Calculated properties

When the (100) facet of monoclinic CoNi<sub>4</sub>Cu<sub>5</sub> [C2/m] (6.2 Å film) is calculated with DFT (PBEsol), the work function is 4.7 eV. We ran r2SCAN meta-GGA on the (11-20) facet of rhombohedral CoPt<sub>2</sub>Cu<sub>2</sub> [R3m] (5.3 Å film) and found that its work function is 4.8 eV. When the (110) facet of cubic Nb<sub>2</sub>CrMn [Fm-3m] (4.3 Å film) is calculated with MGGAC, the work function is 4.5 eV. We ran BLYP on the (10-10) facet of trigonal Nb<sub>2</sub>W<sub>4</sub>Mo<sub>3</sub> [P-3m1] (7.8 Å film) and found that its work function is 3.8 eV. We ran r2SCAN+rVV10 on the (100) facet of orthorhombic CoNi<sub>3</sub>Al<sub>3</sub> [Imm2] (5.3 Å film) and found that its work function is 4.4 eV. We ran r2SCAN meta-GGA on the (100) surface of TiAgIn [C2/m] (7.1 Å film) and found that its work function is 4.1 eV. We ran TM on the (100) facet of tetragonal PtB [I4/mmm] (9.5 Å film) and found that its work function is 5.1 eV. When the (001) facet of tetragonal Fe<sub>3</sub>Co<sub>2</sub> [I4/mmm] (21.1 Å film) is calculated with BEEF-vdW, the work function is 4.2 eV. We ran HSE06 hybrid DFT on a (101)-oriented slab of ZrCo<sub>2</sub>Ni<sub>4</sub> (about 11 Å thick (on the ordered crystal's own axes), with Au for the outermost Ni) (remark: doubtful) and found that its work function is 4.8 eV. When the (110) surface of Ag3Cu2 [P4mm] (4.0 Å film) is calculated with r2SCAN+D3(BJ)+SOC (remark: doubtful), the work function is 4.5 eV. We ran HSE06 hybrid DFT on the (100) facet of orthorhombic YIrZn [Cmcm] (8.3 Å film) and found that its work function is 3.3 eV. When the (110) facet of tetragonal NbRu<sub>5</sub>Si<sub>4</sub> [P4/mmm] (8.2 Å film) is calculated with HSE06 hybrid DFT, the work function is 4.8 eV. We ran r2SCAN meta-GGA on the (10-10) facet of hexagonal Mn<sub>5</sub>Rh [P-62m] (15.1 Å film) and found that its work function is 4.4 eV. When a free-standing 2D crystal of monoclinic ScIBr [P2<sub>1</sub>/m] (3 layers) is calculated with r2SCAN meta-GGA, the work function is 3.3 eV. When the (11-20) surface of LaYP2 [R-3m] (10.2 Å film) is calculated with MS-PBEl, the work function is 3.3 eV. We ran TM on the (110) facet of cubic MgAgCuIn [F-43m] (4.6 Å film) and found that its work function is 4.1 eV.